DFT results

| formula | space group | system | theory | remark | result |
|---|---|---|---|---|---|
| free-standing (111) slab of polar orthorhombic (Pca21) Hf₀.₅Zr₀.₅O₂ with 5 cation layers | - | polar axis c, Hf and Zr in alternate planes, at -3% biaxial strain, with 1 × (OH⁻ added on the positive face and H⁺ added on the negative face) per 43 Å² cell | PBEsol on r2SCAN+rVV10 geometries | not checked against measurements; sensitive to the arrangement of H | electron potential energy in vacuum outside the positive polar surface minus that outside the negative one 0.06 eV |
| CH₃C(CH₃)O on Ru(0001) | - | - | rev-vdW-DF2 | this method missed its lab check | Ead (negative = bound) -1.09 eV; E_f [CH₄(g)/H₂O(g)/H₂(g) reference] 1.78 eV |
| gas-phase reaction SnCl3(StBu) → SnCl3(SH) + Me2C=CH2 | - | - | CCSD(T)//PBE0-D3(BJ) | not checked against measurements | one-step enthalpy of the transition state relative to the reactants at 298 K 191.1 kJ/mol |
| free-standing (-111) slab of monoclinic (P21/c) HfO₂ with 6 cation layers | - | bare, doped with 1 N for O and 1 F for O per 44 Å² cell, dopants in the outermost cation layer | one-shot HSE06 on r2SCAN+rVV10 orbitals and geometries | not checked against measurements | solution energy (taking up HF and NH3 and giving off H2O) 0.850 eV per N |
| paired Y_Hf and V_O at the 180° DW on (010) in o-HfO₂ (Pca2_1) | - | for a complex in the +1 charge state at (0, 0, 0) and (-0.25, -0.25, 0.25) of the nonpolar parent cell, one per 53 Å² of wall, 3-fold oxygen site, tetragonal distortion unreversed, polar layers in registry | r2SCAN on r2SCAN+rVV10 geometries | not checked against measurements; uncorrected for its images' field, which can attract the wall | absolute value of the defect energy difference between the two domains 0.107 eV |
| electron-attachment-induced dissociation of gaseous SbCl into Cl⁻ and a neutral antimony atom | - | - | PBE0-D3(BJ)//ωB97X-D3(BJ) | not checked against measurements | Eth (thermochemical, 0 K) -0.34 eV |
| gas-phase reaction BCl2(StBu) → BCl2 + StBu | - | - | CCSD(T)//PBE0-D3(BJ) | not checked against measurements | bond dissociation enthalpy (BDE) at 298 K 424.3 kJ/mol |
| monoclinic (P21/c) HfO2 with Cd on 9.38% of the cation sites and compensating vacancies on 4.69% of the O sites | - | stress-free, one quasi-random Hf29Cd3O61 cell | DFT (LDA) | not checked against measurements | average ion-clamped dielectric constant ε∞ 4.92 |
| BaTiO₃(001) thin-film capacitor (polar tetragonal P4mm phase) with TiC(001) electrodes at zero bias (short circuit) | - | 16 cation planes thick, ending in TiO2 below and BaO above, rock-salt TiC strained to fit the film, abrupt single-domain model | r2SCAN+rVV10 | not checked against measurements | min. principal electrode strain for lattice matching to the film (tensile > 0) -8.2 %; higher principal misfit strain in the electrode fitted to the film (+ tensile, − compressive) -8.2 % |
| single Bi_ad on Si(111) with all top-layer Si atoms singly H-terminated | - | no chemical reaction with the support | rev-vdW-DF2 | the same calculation in r2SCAN+rVV10 missed its lab check; rests on an intact structure that is metastable against reacting with the surface | binding energy relative to the free atom (positive = bound) 0.21 eV |
| P21/c monoclinic phase of Hf₀.₅Zr₀.₅O₂ with Te dopants occupying 6.25% of cation sites | - | cell and ions relaxed to zero stress, single Hf₁₅Zr₁₅Te₂O₆₄ SQS cell | DFT-r2SCAN | not checked against measurements | relative energy with respect to the ferroelectric Pca2_1 phase -56.6 meV per formula unit |
| gaseous VO(NH2)2 | - | name: diamidooxovanadium | binary-encounter-Bethe (BEB) theory on Hartree-Fock orbitals with an ωB97M-V threshold | not checked against measurements; its ionization threshold is unsure; Hartree-Fock's electronic state may differ from DFT's | 70 eV total electron ionisation (EI) cross-section 9.48 Å²; 100 eV total electron ionisation (EI) cross-section 9.54 Å²; 200 eV total electron ionisation (EI) cross-section 8.02 Å²; 500 eV total electron ionisation (EI) cross-section 4.95 Å²; 1000 eV total electron ionisation (EI) cross-section 3.06 Å² |
| AlEt2Cl adsorbed on α-cristobalite SiO2(101) with 4.9 single silanols per nm² | - | intact molecule, surface coverage 0.61 nm^-2 | rev-vdW-DF2//r2SCAN+rVV10 | the same calculation in r2SCAN+rVV10 missed its lab check; counts from the monomer, though the vapour can be largely dimers | energy of adsorption, negative when adsorption is favorable -1.36 eV |
| β-Ga2O3 | C2/m | Fe on Ga's site, charge 0, spin 5/2, on the Ga site with 6 O at a mean 2.00 Å, about Cs symmetry, nucleus: Fe with 6 O at 1.96 to 2.12 Å, part of the defect and with the most spin | DFT-HSE06 | transition-metal guests' couplings missed their lab check; the orbital term is left out, and may be large | ⁵⁷Fe Fermi contact coupling -20.8 MHz; ⁵⁷Fe dipolar hyperfine parameter A_dip (A∥ = A_iso + 2A_dip) 0.08 MHz |
| an adatom of N on free-standing monolayer phosphorene | - | - | r2SCAN+rVV10 | the same atoms are lower as another defect; not checked against measurements | binding energy of the free neutral atom to the sheet (positive if bound) 3.38 eV |
| substrate-free 1L 2H-MoTe₂ containing an intralayer Ni interstitial | - | - | DFT-HSE06 | such sites, shapes and spins missed their lab check | M_tot (spin only, q = +1) 1 Bohr magnetons; nearest-neighbor Ni–Mo distance in charge state +1 2.38 Å; QB(Ni) at q = +1 -0.23 e; M_tot (spin only, q = 0) 0.0 Bohr magnetons; nearest-neighbor Ni–Mo distance in charge state 0 2.37 Å; QB(Ni) at q = 0 -0.27 e |